Calculated properties

compound & space group & system & method & result \\
\hline
4H-SiC & P63mc & Si on C's site next to a vacancy of C, 4H polytype, charge +1, C1 symmetry, atom: the defect's Si, with 4 Si as neighbours & r2SCAN meta-GGA & on-site force constant along the stiffest axis (all other atoms fixed) 27.4 eV/Å²; self-force constant along the middle principal axis with the rest of the lattice frozen 25.8 eV/Å²; on-site IFC (softest axis, other atoms fixed) 21.6 eV/Å² \\
beta-gallium sesquioxide & - & (S_O–Oᵢ) defect complex, charge 0, at a 3-fold site of O, Cs symmetry, atom: the defect's O, with 1 S, 2 Ga and 3 O as neighbours & r2SCAN meta-GGA & on-site force constant along the stiffest axis (all other atoms fixed) 46.4 eV/Å²; self-force constant along the middle principal axis with the rest of the lattice frozen 17.5 eV/Å²; on-site IFC (softest axis, other atoms fixed) 7.51 eV/Å² \\
α-tin(II) oxide & P4/nmm & N_O defect, charge -1, S4 but nearly D2d symmetry, atom: the defect's N, with 4 Sn as neighbours & r2SCAN meta-GGA & on-site force constant along the stiffest axis (all other atoms fixed) 14.3 eV/Å²; self-force constant along the middle principal axis with the rest of the lattice frozen 14.1 eV/Å²; on-site IFC (softest axis, other atoms fixed) 10.5 eV/Å² \\
hafnium(IV) silicate (HfSiO₄) & I4₁/amd & (Ti_Hf–Hᵢ) defect complex, charge 0, C1 symmetry, atom: the defect's H, with 1 O as neighbours & r2SCAN meta-GGA & on-site force constant along the stiffest axis (all other atoms fixed) 40.4 eV/Å²; self-force constant along the middle principal axis with the rest of the lattice frozen 4.23 eV/Å²; on-site IFC (softest axis, other atoms fixed) 1.90 eV/Å²; harmonic zero-point energy difference (H minus D) 90 meV \\
θ-aluminum(III) oxide & - & (Va_Al–Hᵢ) defect complex, charge 0, C1 symmetry, atom: the defect's H, with 1 O as neighbours & r2SCAN meta-GGA & on-site force constant along the stiffest axis (all other atoms fixed) 48.1 eV/Å²; self-force constant along the middle principal axis with the rest of the lattice frozen 3.04 eV/Å²; on-site IFC (softest axis, other atoms fixed) 0.96 eV/Å²; harmonic zero-point energy difference (H minus D) 88 meV \\
molybdenite (moly disulfide) & P6₃/mmc & (C_S–W_Mo) defect complex, 2H polytype, at the measured lattice, charge -1, Cs symmetry, atom: the defect's C, with 1 W and 2 Mo as neighbours & r2SCAN meta-GGA & on-site force constant along the stiffest axis (all other atoms fixed) 16.4 eV/Å²; self-force constant along the middle principal axis with the rest of the lattice frozen 14.4 eV/Å²; on-site IFC (softest axis, other atoms fixed) 14.1 eV/Å² \\
m-zirconium(IV) oxide & - & (Ge_Zr–Si_Zr) defect complex, charge 0, C1 symmetry, atom: the defect's Si, with 4 O as neighbours & r2SCAN meta-GGA & on-site force constant along the stiffest axis (all other atoms fixed) 42.2 eV/Å²; self-force constant along the middle principal axis with the rest of the lattice frozen 39.9 eV/Å²; on-site IFC (softest axis, other atoms fixed) 26.9 eV/Å² \\